First-principles data

| formula | space group | case | functional | remark | result |
|---|---|---|---|---|---|
| zinc blende gallium(III) arsenide | F-43m | Ir_{i} center, in its lowest form at each charge | HSE06 hybrid DFT | - | (0/-1) charge transition level above the VBM at -1.5% hydrostatic volume change 1.041 eV; (0/-1) charge transition level above the VBM at +1.5% hydrostatic volume change 1.054 eV; defect level (0/-1) above Ev with -2% biaxial strain in the (001) plane, in the energetically preferred orientation 0.983 eV; defect level (0/-1) above Ev with +2% biaxial strain in the (001) plane, in the energetically preferred orientation 0.924 eV; thermodynamic transition level (0/-1) relative to the valence band maximum, uniaxial stress along [110] giving -1% strain, energetically preferred orientation 1.002 eV; thermodynamic transition level (0/-1) relative to the valence band maximum, uniaxial stress along [110] giving +1% strain, energetically preferred orientation 1.012 eV |
| wurtzite aluminum nitride | - | (Ge_{Al} + Sc_{Al}) complex, in its lowest form at each charge | HSE06 hybrid DFT | its two charges lie on unlike sites or axes; not checked against measurements | (+1/-1) charge transition level above the VBM at -1.5% hydrostatic volume change 4.681 eV; (+1/-1) charge transition level above the VBM at +1.5% hydrostatic volume change 4.541 eV; ε(+1/-1) − E_VBM at -2% biaxial (001) strain 4.837 eV; ε(+1/-1) − E_VBM at +2% biaxial (001) strain 4.367 eV; thermodynamic transition level (+1/-1) relative to the valence band maximum, uniaxial stress along [100] giving -1% strain, energetically preferred orientation 4.655 eV; thermodynamic transition level (+1/-1) relative to the valence band maximum, uniaxial stress along [100] giving +1% strain, energetically preferred orientation 4.564 eV |
| β-gallium(III) oxide | - | (Be_{Ga} + F_{O}) complex, in its lowest form at each charge | HSE06 hybrid DFT | the supercell may bias an open shell's anisotropy; not checked against measurements | (+1/0) charge transition level above the VBM at -1.5% hydrostatic volume change 0.461 eV; (+1/0) charge transition level above the VBM at +1.5% hydrostatic volume change 0.506 eV; ε(+1/0) − E_VBM at -2% biaxial (001) strain 0.226 eV; ε(+1/0) − E_VBM at +2% biaxial (001) strain 0.672 eV; Fermi level above EV at which the stable charge state changes between +1 and 0, at -1% strain under uniaxial stress along [100] 0.438 eV; Fermi level above EV at which the stable charge state changes between +1 and 0, at +1% strain under uniaxial stress along [100] 0.531 eV |
| zinc blende SiGe | - | (Sn_{Ge} + v_{Si}) complex, an ordered alloy, in its lowest form at each charge | HSE06 hybrid DFT | not checked against measurements | (-1/-2) charge transition level above the VBM at -1.5% hydrostatic volume change 0.652 eV; (-1/-2) charge transition level above the VBM at +1.5% hydrostatic volume change 0.668 eV; defect level (-1/-2) above Ev with -2% biaxial strain in the (001) plane, in the energetically preferred orientation 0.670 eV; defect level (-1/-2) above Ev with +2% biaxial strain in the (001) plane, in the energetically preferred orientation 0.589 eV; thermodynamic transition level (-1/-2) relative to the valence band maximum, uniaxial stress along [110] giving -1% strain, energetically preferred orientation 0.576 eV; thermodynamic transition level (-1/-2) relative to the valence band maximum, uniaxial stress along [110] giving +1% strain, energetically preferred orientation 0.633 eV |
| cubic gallium(III) phosphide | - | (Te_{P} + v_{P}) complex, in its lowest form at each charge | HSE06 hybrid DFT | not checked against measurements | (+2/0) charge transition level above the VBM at -1.5% hydrostatic volume change 0.758 eV; (+2/0) charge transition level above the VBM at +1.5% hydrostatic volume change 0.897 eV; defect level (+2/0) above Ev with -2% biaxial strain in the (001) plane, in the energetically preferred orientation 0.500 eV; defect level (+2/0) above Ev with +2% biaxial strain in the (001) plane, in the energetically preferred orientation 0.742 eV; thermodynamic transition level (+2/0) relative to the valence band maximum, uniaxial stress along [110] giving -1% strain, energetically preferred orientation 0.727 eV; thermodynamic transition level (+2/0) relative to the valence band maximum, uniaxial stress along [110] giving +1% strain, energetically preferred orientation 0.803 eV |
| HfZrO4 | Pc | N on O's site next to W on Hf's site, an ordered alloy, in its lowest form at each charge | HSE06 hybrid DFT | the supercell may bias an open shell's anisotropy; its two charges lie on unlike sites or axes; not checked against measurements | (0/-1) charge transition level above the VBM at -1.5% hydrostatic volume change 4.055 eV; (0/-1) charge transition level above the VBM at +1.5% hydrostatic volume change 4.129 eV; ε(0/-1) − E_VBM at -2% biaxial (001) strain 4.001 eV; ε(0/-1) − E_VBM at +2% biaxial (001) strain 4.239 eV; Fermi level above EV at which the stable charge state changes between 0 and -1, at -1% strain under uniaxial stress along [100] 3.993 eV; Fermi level above EV at which the stable charge state changes between 0 and -1, at +1% strain under uniaxial stress along [100] 4.177 eV |
| cubic yttria | Ia-3 | (Hf_{Y} + Si_{Y}) complex, in its lowest form at each charge | HSE06 hybrid DFT | the pair may not be bound; its two charges lie on unlike sites or axes; not checked against measurements | (+2/0) charge transition level above the VBM at -1.5% hydrostatic volume change 4.424 eV; (+2/0) charge transition level above the VBM at +1.5% hydrostatic volume change 4.298 eV; defect level (+2/0) above Ev with -2% biaxial strain in the (001) plane, in the energetically preferred orientation 4.404 eV; defect level (+2/0) above Ev with +2% biaxial strain in the (001) plane, in the energetically preferred orientation 4.212 eV; thermodynamic transition level (+2/0) relative to the valence band maximum, uniaxial stress along [110] giving -1% strain, energetically preferred orientation 4.339 eV; thermodynamic transition level (+2/0) relative to the valence band maximum, uniaxial stress along [110] giving +1% strain, energetically preferred orientation 4.319 eV |
| alpha-quartz SiO2 | P3221 | C on O's site next to Ge on Si's site, in its lowest form at each charge | HSE06 hybrid DFT | the supercell may bias an open shell's anisotropy; its two charges lie on unlike sites or axes; not checked against measurements | (-1/-2) charge transition level above the VBM at -1.5% hydrostatic volume change 5.691 eV; (-1/-2) charge transition level above the VBM at +1.5% hydrostatic volume change 5.709 eV; ε(-1/-2) − E_VBM at -2% biaxial (001) strain 5.677 eV; ε(-1/-2) − E_VBM at +2% biaxial (001) strain 5.712 eV; thermodynamic transition level (-1/-2) relative to the valence band maximum, uniaxial stress along [100] giving -1% strain, energetically preferred orientation 5.670 eV; thermodynamic transition level (-1/-2) relative to the valence band maximum, uniaxial stress along [100] giving +1% strain, energetically preferred orientation 5.692 eV |